Formula & Space group & System & Functional & Remark & Result \\
\hline
SnAg2STe2 & Cmc21, #36 & - & DFT-r2SCAN & - & D_calc 5.700 g/cm^3; mean distance to the closest neighbouring atom 2.601 Å; unit-cell edge length a 13.44 Å; b-axis length 7.567 Å; length of lattice vector c 7.124 Å; average bond length from Te to its 4 closest atoms 2.783 Å \\
Bi2Ni2LaMg & P-3m1, #164 & - & DFT-r2SCAN & without LO-TO splitting & highest optical phonon frequency at Γ 223 cm^-1 \\
In4PN3 & Cm, #8 & - & DFT-PBEsol & - & wavenumber of the lowest-lying optical phonon at the Brillouin zone centre (negative if imaginary) 54.69 cm^-1 \\
solid hydrogen peroxide (HO) & P41212, #92 & biaxially strained by +2.4% in the (110) plane & PET-OMat-S+D3(BJ) (machine-learned potential) & without LO-TO splitting & highest optical phonon frequency at Γ 3168 cm^-1 \\
SrBaGe4As4 & P2/m, #10 & - & r2SCAN+rVV10 & - & V/N 24 A^3/atom \\
TiNbW2N4 & Amm2 & - & SG4 & - & calculated energy band gap 0.0 eV \\
TlMgAlI2Br4 & C2 & - & DFT (LDA) & - & electron band mass 0.58 m_0 \\
HgInSe & P-6m2 & - & PBE0-1/3 & - & calculated energy band gap 1.6 eV \\
TlRu2Sc3 & P4/mmm, #123 & - & DFT-PBEsol & - & enthalpy of formation -0.5 eV/atom \\
TaScCa2O6 & P4/mmm, #123 & - & DFT-HSE06 & - & D_calc 5.199 g/cm^3; mean distance to the closest neighbouring atom 2.135 Å; unit-cell edge length a 5.666 Å; length of lattice vector c 4.000 Å; avg. NN distance at the Ca site (12 neighbors) 2.832 Å \\
KMg2BO3Br2 & R32 & - & SevenNet-0 (machine-learned potential) & - & C44 4.76 GPa; maximum zone-centre vibrational frequency of the computational cell 1215 cm^-1; Poisson's ratio (Voigt–Reuss–Hill average) 0.297; aggregate compressional wave velocity V_P 3.949 km/s; transverse sound velocity v_t of the polycrystalline aggregate 2.123 km/s; Debye temperature Θ_D from the average sound velocity 245.0 K \\
BaCaTiSnO6 & F-43m & - & DFT (LDA) & doubtful: the cell and its end members may not have kept one structure & Ba2TiSnO6–Ca2TiSnO6 mixing energy (Fm-3m endmembers as reference) 13.52 meV per atom \\
monoclinic Cu2GeS3 & - & - & DFT-PBEsol & - & wavenumber of the lowest-lying optical phonon at the Brillouin zone centre (negative if imaginary) 66.23 cm^-1 \\
NbTaZr2Ge2 & Immm, #71 & biaxially strained by -3% in the (001) plane & DFT-r2SCAN & - & wavenumber of the lowest-lying optical phonon at the Brillouin zone centre (negative if imaginary) 125.8 cm^-1 \\
ZnSr2Ba & I4/mmm, #139 & - & PET-OMat-S (machine-learned potential) & - & V/N 44 A^3/atom \\
HgMgGe2As4 & I-4, #82 & uniaxial strain ε = +2.4% along [001] & r2SCANh & - & V/N 25 A^3/atom \\